compound; symmetry; case; method; remark; result
RhSc₃Si₃; Pnma, no. 62; neutral vacancy on the Si sublattice (VSi), 4c position, (x, y, z) = (0.34, 0.25, 0.75), silicon-rich environment; DFT-r2SCAN; -; "unrelaxed formation energy 2.96 eV; change of net moment -1.5 μB"
Ca0.369Sr0.631O; Fm-3m; random alloy; DFT-r2SCAN; -; "mean nearest neighbour distances (Ca–O) 2.47 Å; mean nearest neighbour distances (Sr–O) 2.55 Å"
hafnium dioxide; Pca2₁, no. 29; F at the O position adjacent to Al at the Hf position (FO–AlHf); DFT-HSE06; "the host may rearrange around Al_Hf–F_O(+2); shallow levels aren't counted"; highest stable charge 2 e
W₂Sr₃O₉; C2/c, no. 15; C at the O position (CO), 8f (0.24, 0.43, 0.26); r2SCAN with HSE06 band edges; -; "unpaired electrons (charge +4) 0.00; unpaired electrons (charge +2) 0.00; unpaired electrons (charge +1) 1; unpaired electrons (charge 0) 0.00; unpaired electrons (charge -2) 0.00"
dicalcium aluminate; Fmmm, no. 69; vacancy on the O sublattice (VO), 8f site at (0.25, 0.25, 0.25), most favorable growth conditions for the defect; r2SCAN with HSE06 band edges; further charges may be stable; "formation energy with Fermi level at valence band top (charge +2) -5.07 eV; formation energy with Fermi level at valence band top (charge +1) -2.13 eV; formation energy with Fermi level at valence band top (charge 0) 1.64 eV"
WSr₂O₅; Pnma, no. 62; (100)-oriented surface, outermost layer half a plane of O, subsurface Sr; DFT-r2SCAN; -; surface energy 0.77 J/m²
BeNa₂SiO₄; P2₁/c, no. 14; vacancy on the O sublattice (VO), at (0.06, 0.24, 0.38) on a 4e lattice site; r2SCAN with HSE06 band edges; further charges may be stable; "unpaired electrons (charge +2) 0.00; unpaired electrons (charge +1) 1; unpaired electrons (charge 0) 0.00"
2H-tungsten diselenide; P6₃/mmc, no. 194; vacancy on the W sublattice (VW); DFT-HSE06; shallow levels aren't counted; "highest stable charge 0 e; lowest stable charge -3 e"